Computed values

## AgF6Rb2Sc (space group Fm-3m, cubic)
r2SCAN meta-GGA results
density: 4.24 g/cm³
energy above competing phases: -19 meV/atom
cohesive energy: 4.56 eV/atom

## F6K2MnPd (space group P21/c, monoclinic)
HSE06 hybrid DFT results
net magnetic moment: 0.30 μB/atom

## Mn3O2F2 (space group P-4m2)
r²SCAN+U results
volume: 13.2 Å³/atom

## C2Cl4N3P (space group Cmcm, orthorhombic)
r²SCAN+D4 results
volume: 19.4 Å³/atom

## Ag2STeTl2 (space group Pmn21, orthorhombic)
r²SCAN+rVV10 results
net magnetic moment: 0.00 μB/atom

## RbMnCl4 (space group R-3), transition: Curie
r²SCAN+U fit to orders, mean field results
mean-field Curie temperature by the fit to orders: 395 K

## vanadium tetrachloride (VCl4) (space group P2/m, monoclinic)
r²SCAN+rVV10 results
formation energy: -1.46 eV/atom

## CaCoO6Tc2 (space group Pc, monoclinic)
r²SCAN+U results
formation energy: -1.99 eV/atom

## GeMnTh (space group P4/nmm, tetragonal)
r²SCAN with spin-orbit coupling in second variation results
orbital moment of the most magnetic atom in r2SCAN: -0.013 μB

## NaGeCl3 (space group R-3), gap: G0W0, wavelength: 589, thickness: 500
r²SCAN+rVV10 with independent particles and G0W0's gap results
spread of the onset of absorption between polarisations: 0.35 eV
absorption coefficient at 589 nm: 0.00 per μm
electronic permittivity by independent particles: 3.10
Abbe number: 36.3

## GaMgPt2 (space group P4/mmm, tetragonal)
r2SCAN meta-GGA results
formation energy: -0.81 eV/atom

## F3PdTl (space group P63/mmc, hexagonal)
r2SCAN meta-GGA results
volume: 16.6 Å³/atom